{"formula": "bare Ta(110)", "case": "etch step CH3F(g) → CH3 (on 3 Ta) + F (on 3 Ta) (CH3F breaking its C-F bond), 1.23 nm² cell", "xc": "r²SCAN+rVV10", "Bader charge of the reacting C at the TS [e]": 0.16, "Bader charge of the reacting F at the TS [e]": -0.73}
{"formula": "pristine Co(0001) surface", "case": "reaction CCTBA → CO* + C11H10Co2O5* (dissociative adsorption), cell cross-section 0.84 nm² parallel to the surface", "xc": "r²SCAN+rVV10", "remark": "crowded by its periodic images", "net Bader charge of the reacting C atom at the saddle point [e]": 0.57}
{"formula": "mono-H diamond(100)-(2×1), one H per dimer atom", "case": "etch step H(g) → H (on its neighbour C), with the surface's C-C parted (the first reaction of H• near the C-C back bond of (*C)2(*CH)CH), simulation cell with a 1.01 nm² cross-section parallel to the surface", "xc": "r²SCAN+rVV10", "Bader charge of the reacting C at the TS [e]": -0.08, "Bader charge of the reacting H at the TS [e]": 0.00}
{"formula": "hydroxylated (101) surface of α-cristobalite SiO₂, 4.9 OH nm⁻², all single silanols", "case": "reaction O-Zr(NMe2)3* + NH2 → O-Zr(NMe2)2(NMeCH2)* + NH3 (hydrogen abstraction by a radical; following O-H* + Zr(NMe2)4 → O-Zr(NMe2)3* + HNMe2; the grafted Zr is bonded to one O and one OH of the surface), cell cross-section 1.63 nm² parallel to the surface", "xc": "r²SCAN+rVV10", "remark": "the starting surface has a lower form", "net Bader charge of the reacting C atom at the saddle point [e]": 0.35, "net Bader charge of the reacting H atom at the saddle point [e]": 0.14, "net Bader charge of the reacting N atom at the saddle point [e]": -0.82}